First-principles data

At the DFT (r2SCAN) level, a vacancy of Al next to a vacancy of N in wurtzite AlN [P63mc] (in its lowest form at each charge) (remark: not checked against measurements) shows a (-2/-1) level relative to the valence band maximum of 2.01 eV, a pressure coefficient of the (-1/-2) charge transition level with respect to the valence band edge of -17 meV/GPa and a pressure derivative of the (-1/-2) level depth below the conduction-band minimum of 59 meV/GPa.
At the r2SCAN+rVV10 + spin-orbit coupling level, Ga-site Sb in free-standing GaS single layer (remark: such values missed their lab check) shows a (+1/+2) level relative to the valence band maximum of 0.10 eV, a (+1/+2) level's depth below the conduction band minimum of 2.71 eV, an ε(+2/+1) − E_vac of -6.39 eV, a (0/+1) level relative to the valence band maximum of 0.76 eV, a (0/+1) level's depth below the conduction band minimum of 2.04 eV and an ε(+1/0) − E_vac of -5.73 eV.
At the hybrid DFT (HSE06) level, gallium-site iron (Fe_{Ga}) in monoclinic Ga2O3 (4i Wyckoff site, 6 O neighbours, mean distance 2.00 Å) (remark: less sure for a partly filled d or f shell; a charge may not be stable; the carriers may be the host's own; the host's gap may be too narrow; this method missed its lab check) shows a (+1/+2) level relative to the valence band maximum of 0.25 eV and a (+1/+2) level's depth below the conduction band minimum of 3.97 eV.
According to G0W0 from r2SCAN + r2SCAN relaxation energies, Y on Si's site in diamond cubic Si [Fd-3m] (remark: not converged with the cell's size; a charge may not be stable; less sure for a partly filled d or f shell; not checked against measurements) has a (0/+1) level relative to the valence band maximum of 0.52 eV and a (-1/0) level relative to the valence band maximum of 0.70 eV.